Q: What does RPBE ΔSCF on r2SCAN+rVV10 geometries give for a C atom (bonded to 3 H and N; one of 4 alike) of intact adsorbed SiMe2(NMe2)2 on bare Mo(110) surface (adsorbate coverage of 0.89 per nm²) (remark: not checked against measurements; at best metastable, as a reacted form is lower)?
A: The C 1s XPS chemical shift vs. C bonded to 3 H and N in BDMADMS vapor with the adsorbate-free surface's work function added is -0.56 eV.

Q: What does r2SCAN ΔSCF on r2SCAN+rVV10 geometries give for a C atom (in C5H5Mg; bonded to H, 2 C and Mg; one of 5 alike) of the adsorbed product of the step O-H* + MgCp2 → O-Mg(C5H5)* + CpH on silanol-terminated SiO2 (α-cristobalite, (101) face) with 4.9 single ≡Si–OH sites per nm² (adsorbate coverage of 0.61 per nm²) (remark: not checked against measurements; the product may have lower forms)?
A: The carbon 1s core-electron binding energy shift (ΔCEBE) relative to the C site bonded to H, 2 C and Mg in a free magnesocene molecule is -0.39 eV, the initial-state part of the C 1s shift (relative to C bonded to H, 2 C and Mg in gaseous MgCp2) is 0.07 eV and the final-state (screening) part of the C 1s shift (relative to C bonded to H, 2 C and Mg in gaseous MgCp2) is -0.46 eV.